RPBE//r²SCAN+rVV10 predicts that the ligand transfer F* + SnCl4 → Cl* + SnFCl3, which hands Cl to a top Al atom (originally bonded to 2 O and 2 F) on fluorinated α-Al2O3(0001), with 10.2 F per nm² (1.37 nm² cell) (remark: r2SCAN+rVV10 missed its lab check on barriers; a higher saddle may lie on the way; no saddle was found; the barrier from the intact adsorbed state is unknown; the starting site has a lower form) has an overall barrier height with desorption, max(Ej − Ei) for state j after state i of 0.80 eV.

r²SCAN+rVV10 on rescaled rev-vdW-DF2 geometries gives inward diffusion of N into Si-terminated hexagonal MoSi2(10-11) (weakest-bound of 7 N adatoms per supercell (9.8 atoms/nm²), from its preferred subsurface site in the top 2.15 Å to its preferred site 2.15 to 4.3 Å below the surface, others still adsorbed) (remark: not checked against measurements; the layer reconstructs the surface, and other reconstructions may be lower; a whole plane shifted sideways, so it may depend on the slab's size) an overall energy barrier without zero-point correction of 2.82 eV.

r²SCAN+rVV10 on rescaled rev-vdW-DF2 geometries predicts that Si diffusion into the Ir(111) surface (1.7 Si atoms/nm², from the most stable surface site to the most stable site 2.15–4.3 Å below the surface) (remark: not checked against measurements; the saddle leads to a state with a displaced host atom) has an overall energy barrier without zero-point correction of 4.89 eV.

rev-vdW-DF2//r²SCAN+rVV10 predicts that the etch step *OH + *OH → *O + H2O(g) (H2O forming from OH and a neighbouring OH; once the site has reacted with 2 HCl) on clean bixbyite In2O3(111) surface (in-plane cell area of 1.78 nm²) (remark: not checked against measurements; a better way to the gas may need less; the initial surface may have a lower form) has an overall barrier height (greatest energy of any state above any preceding one, desorption steps included) of 2.48 eV.

rev-vdW-DF2//r²SCAN+rVV10 gives the reaction O-H* + O-WCl4* → (O)2WCl3* + HCl (later ligand exchange; following O-H* + WCl5 → O-WCl4* + HCl; the grafted W is bonded to one O and one OH of the surface) on amorphous InGaZnO4 surface with an OH density of 6.9 nm⁻² (surface supercell of 1.16 nm²) (remark: r2SCAN+rVV10 missed its lab check on barriers; charge probably enters the slab's conduction band, so it's sensitive to the k-mesh and method; may be largely strain; one patch of a glass that a learned potential made; other bonds change too; the reference surface relaxed to a lower form; the saddle covers only part of the step; the starting fragment isn't quite the equation's) an overall kinetic barrier for reaction and desorption (largest cumulative climb between any state and a later one) of 0.76 eV.

r²SCAN+rVV10 predicts that the reaction Si-H* + Sb(OEt)3 → Si-Sb(OEt)2* + EtOH (ligand exchange on a hydrogen-ended surface) on dimerized Si(100)-(2×1), θ(H) = 1 ML, one H on every dimer atom (surface supercell of 1.18 nm²) (remark: not checked against measurements; includes a rearrangement after desorption) has an overall kinetic barrier for reaction and desorption (largest cumulative climb between any state and a later one) of 0.91 eV.

r²SCAN+rVV10 predicts that the ligand transfer F* + GaCl3 → Cl* + GaFCl2, which hands Cl to a top In atom (originally bonded to 6 F) on InF3(01-12) (cell area 1.17 nm²) (remark: this method missed its lab check on barriers; a higher saddle may lie on the way; a more strongly bound state lies off this path) has an overall barrier height with desorption, max(Ej − Ei) for state j after state i of 1.85 eV.

RPBE on rescaled rev-vdW-DF2 geometries gives outward migration of nitrogen at Ru(10-11) (nitrogen at 1.5 atoms per nm², moving from its lowest energy minimum at depths of 2.15 to 4.3 Å to its lowest at depths up to 2.15 Å) (remark: the same calculation in rev-vdW-DF2 missed its lab check) an overall energy barrier without zero-point correction of 1.09 eV.